DFT results

PbSiC2 (P63mc), (11-20) surface, 6.8 Å film | DFT-PBE | mean nearest-neighbour distance: 1.822 Å | geometric slab thickness excluding atomic radii: 6.713 Å | minimum nearest-neighbour distance: 1.380 Å
ordered GaTe0.5S0.5, ultrathin sheet | DFT-PBE | mean nearest-neighbour distance: 2.460 Å | thickness t measured between outermost atomic centres: 5.201 Å | a-axis lattice constant: 3.905 Å | unit-cell parameter b: 22.86 Å | average bond length from S to its 3 closest atoms: 2.410 Å
lithium gallate (I41/amd), (001) facet, thickness t = 6.4 Å | DFT-PBEsol | mean nearest-neighbour distance: 1.979 Å | geometric slab thickness excluding atomic radii: 4.700 Å | minimum nearest-neighbour distance: 1.918 Å
Ti3MoSi2C6 (C2), (100) facet, thickness t = 4.8 Å | DFT-r2SCAN | mean nearest-neighbour distance: 1.864 Å | geometric slab thickness excluding atomic radii: 3.315 Å | minimum nearest-neighbour distance: 1.794 Å
CrFeSeTe (P3m1), (11-20) surface, 5.8 Å film | DFT-PBEsol | mean nearest-neighbour distance: 2.387 Å | geometric slab thickness excluding atomic radii: 5.052 Å | minimum nearest-neighbour distance: 2.145 Å
Al2Cu (P-3m1), (10-10) surface, 12.3 Å film | DFT-PBEsol | mean nearest-neighbour distance: 2.485 Å | geometric slab thickness excluding atomic radii: 11.02 Å | minimum nearest-neighbour distance: 2.453 Å
PdNiGeSi (Pmm2), (110) facet, thickness t = 9.3 Å | DFT-PBEsol | mean nearest-neighbour distance: 2.398 Å | geometric slab thickness excluding atomic radii: 7.194 Å | minimum nearest-neighbour distance: 2.335 Å
In2Al3As5 (R3m), (11-20) surface, 4.1 Å film | DFT-PBEsol | mean nearest-neighbour distance: 2.461 Å | geometric slab thickness excluding atomic radii: 2.883 Å | minimum nearest-neighbour distance: 2.398 Å
tin disulfide (I-42d), (110) facet, thickness t = 12.2 Å | DFT-PBEsol | mean nearest-neighbour distance: 2.362 Å | geometric slab thickness excluding atomic radii: 11.59 Å | minimum nearest-neighbour distance: 2.212 Å
PdPtTe2 (P21/m), (010) surface, 8.0 Å film | DFT-PBEsol | mean nearest-neighbour distance: 2.584 Å | geometric slab thickness excluding atomic radii: 5.707 Å | minimum nearest-neighbour distance: 2.552 Å
CuPt-ordered InGaSb2 (R3m), (11-20) surface, 4.5 Å film | DFT-PBEsol | mean nearest-neighbour distance: 2.657 Å | geometric slab thickness excluding atomic radii: 3.033 Å | minimum nearest-neighbour distance: 2.604 Å
TiMoRe2 (Fm-3m), (110) facet, thickness t = 11.0 Å | DFT-PBE | mean nearest-neighbour distance: 2.640 Å | geometric slab thickness excluding atomic radii: 8.947 Å | minimum nearest-neighbour distance: 2.591 Å